DFT results

crystal & space group & functional & result \\
\hline
Pb4Zr3TiO12 & No. 1 & r²SCAN shifted to the HSE06 gap & direct optical absorption onset E_onset at 1 μm⁻¹ 4.06 eV; computed optical absorption onset relative to E_g 0.09 eV; direct optical absorption onset E_onset at 10 μm⁻¹ 4.45 eV; 589 nm absorption coefficient due to k-conserving transitions 0.00 per μm; ideal solar cell efficiency η (thickness L = 0.5 μm, direct absorption) 0.0 % \\
MoTeO6 & No. 148 & r2SCAN & mean atomic volume 12.1 Å³ per atom \\
RhPtSn2 & Pmc21 & r2SCAN & product of resistivity and electron mean free path along the least favourable axis 37.7 ×10⁻¹⁶ Ω m² \\
NaLiFe2Si4O12 & No. 5 & r²SCAN+U & computed band gap 2.91 eV \\
La3Ga2Al & No. 123 & r2SCAN & elastic stiffness constant C11 77.3 GPa; elastic stiffness constant C12 43.6 GPa; elastic stiffness constant C13 43.5 GPa; elastic stiffness constant C33 77.1 GPa; elastic stiffness constant C44 46.6 GPa; elastic stiffness constant C66 47.0 GPa \\
RbFeRu2O8 & No. 12 & r²SCAN+U shifted to the HSE06 gap & b-axis refractive index at 589 nm 2.57; refractive index n for 589 nm light polarised normal to (001) 2.52; a-axis refractive index at 589 nm 2.73 \\
BaNi2SbAs & No. 107 & r2SCAN & electronic density of states at the Fermi level N(E_F) 0.68 per eV per atom \\
Th6PSe3S2 & C2/m & r²SCAN+rVV10 & average Bader volume of Th 23.4 Å³; average Bader volume of P 26.2 Å³; average Bader volume of Se 28.1 Å³; average Bader volume of S 23.9 Å³ \\
Ca5Ag2Bi5 & No. 12 & r²SCAN+rVV10 & reflectance at 450 nm 51 %; reflectance at 550 nm 48 %; reflectance at 633 nm 49 %; reflectance at 650 nm 48 % \\
Cu3(PO4)2 & No. 164 & HSE06 & computed band gap 3.40 eV \\
Sc4Au3In & No. 166 & r2SCAN & nearest-neighbour Sc–Au distance 2.83 Å; nearest-neighbour Sc–In distance 3.02 Å \\
Ag2CuF4 & No. 65 & r²SCAN+U & nearest-neighbour Cu–F distance 1.93 Å; nearest-neighbour Ag–F distance 2.38 Å \\
NaMnPO4 & No. 63 & r²SCAN+U & nearest-neighbour P–O distance 1.53 Å; nearest-neighbour Mn–O distance 2.09 Å; nearest-neighbour Na–O distance 2.27 Å \\
La3Mg3Ir2Au & No. 189 & r2SCAN & lanthanum 5d occupation number per atom 2.5; DOS-weighted average of E − E_F over occupied La 5d states -2.33 eV; lanthanum 4f occupation number per atom 0.2; DOS-weighted average of E − E_F over occupied La 4f states -1.79 eV; iridium 5d occupation number per atom 8.2; DOS-weighted average of E − E_F over occupied Ir 5d states -2.35 eV \\
C23H32N4 & No. 1 & r²SCAN+rVV10 & elastic stiffness constant C11 17.3 GPa; elastic stiffness constant C12 8.0 GPa; elastic stiffness constant C13 8.1 GPa; elastic stiffness constant C22 24.1 GPa; elastic stiffness constant C23 8.7 GPa; elastic stiffness constant C33 16.9 GPa \\
Li4Be3(PO4)3Cl & P-43n & r2SCAN & elastic stiffness constant C11 124 GPa; elastic stiffness constant C12 47.9 GPa; elastic stiffness constant C44 54.9 GPa \\
C17H11N3O3 & No. 4 & HSE06 & computed band gap 2.69 eV \\
Ba2CuIn4Ga3 & No. 115 & r2SCAN & modulus of the copper nuclear quadrupole coupling e²Qq/h 11.1 MHz; highest Cu NQR frequency 5.55 MHz \\
SrLaNi4 & No. 216 & r2SCAN & mean atomic volume 16.3 Å³ per atom \\
YAgSn2 & No. 123 & r2SCAN & ε_2^inter(0.5 eV) 84; ε_2^inter(0.75 eV) 56; ε_2^inter(1 eV) 41; ε_2^inter(1.25 eV) 28; ε_2^inter(1.5 eV) 29; ε_2^inter(2 eV) 18 \\
BiMgPuO6 & No. 163 & r2SCAN & in-plane (ab) hole effective mass 4.2 m_e; c-axis hole effective mass 1.0 m_e \\
Cs3RbCr2O8 & P-3m1 & r2SCAN & nearest-neighbour Cr–O distance 1.62 Å; nearest-neighbour Rb–O distance 2.79 Å; nearest-neighbour Cs–O distance 2.93 Å \\
Ca2CdBiP & Cmc21 & r²SCAN+rVV10 & m_h* (∥ a) 0.15 m_e; c-axis hole effective mass 1.6 m_e \\
HoCo2Ge2 & I4/mmm & r2SCAN & electric field gradient (EFG) V_zz at cobalt nuclei 2.13 ×10²¹ V/m²; EFG asymmetry parameter η at the Co site 0.92; modulus of the cobalt nuclear quadrupole coupling e²Qq/h 21.7 MHz; highest Co NQR frequency 4.22 MHz; electric field gradient (EFG) V_zz at germanium nuclei 7.66 ×10²¹ V/m²; EFG asymmetry parameter η at the Ge site 0.07 \\